Simulation summary

orthorhombic Ni₃Rh₂ (Immm, #71), ε_biax = -1.5% in the (100) plane by SevenNet-l3i5 (machine-learned potential) => atomic volume 12 Å³/atom
trigonal Cu₂ScLaO₄ (P3̄m1, #164) by DFT (r2SCAN) => ε(0) 23
CdAs2 (I4122), at 1.5 GPa by AM05 => calculated electronic band gap 0.5 eV [experiment: CdAs2 (I4122) at ambient pressure: band gap 1.0 eV (approximate value, crystalline)]
tetragonal Au₂CuAsTe₄ (I4̄2m, #121) by DFT-PBEsol => bulk elastic modulus 61 GPa
tetragonal Al₂GaN₃ (P4/nmm, #129) by DFT-PBEsol (remark: without LO-TO splitting) => highest optical phonon frequency at Γ 794 cm⁻¹
trigonal ScYRb₂S₄ (P3̄m1, #164), lattice fixed to that of Cs₂YScS₄ by HSE03 => calculated minimum vertical band gap 3.345 eV
orthorhombic Mn₂SrNAs (Cmcm, #63) by WC => net magnetization 0.0 Bohr magnetons per atom
rhombohedral Ga₅InBN₇ (R3m, #160) by PET-OMAD-S (machine-learned potential) => wavenumber of the lowest-lying optical phonon at the Brillouin zone centre (negative if imaginary) 51.99 cm⁻¹
monoclinic SnCdSr₄P₂As₂ (Pm, #6) by optB88-vdW => effective mass of electrons 0.29 m_e
InAl3As3Bi (P3m1) by DFT (r2SCAN) => theoretical density 4.949 g/cm3, average nearest-neighbor distance 2.524 Å, a-axis length 4.195 Å, length of lattice vector c 13.86 Å, avg. NN distance at the Bi site (4 neighbors) 2.674 Å
monoclinic Cd₄Mg₂TeSSe₄ (C2/m, #12), ε_biax = -2.25% in the (001) plane by DFT-PBEsol => atomic volume 22 Å³/atom
orthorhombic VNbN₂ (Imm2, #44), [001] axis strained uniaxially by +1.2% by DFT-PBEsol => average DOS within approximately ±0.2 eV of the Fermi level 0.161 states/eV per atom, mean carrier speed at the Fermi energy 2.641 10⁵ m/s, (ρλ)_avg over directions 48.48 10⁻¹⁶ Ω m², energy relative to the unstrained structure 2.196 meV/atom, uniaxial stress σ (positive in tension) 6.070 GPa
rhombohedral MoV₄ (R3̄m, #166) by hybrid DFT (HSE06) => calculated electronic band gap 0.0 eV
TiVB4 (Immm) by HISS => calculated electronic band gap 0.0 eV
Na2AlGaS4 (I-4) by DFT (LDA) => elastic modulus C13 35.11 GPa, elastic modulus C33 31.67 GPa, elastic modulus C44 22.42 GPa, VRH Poisson's ratio 0.384, polycrystalline P-wave velocity 4.444 km s⁻¹, polycrystalline transverse sound velocity 1.929 km s⁻¹
tetragonal Co₂NiGeSi₂ (P4mm, #99), lattice fixed to that of RuCo₂GeSi₂ by DFT (r2SCAN) => wavenumber of the lowest-lying optical phonon at the Brillouin zone centre (negative if imaginary) 73.04 cm⁻¹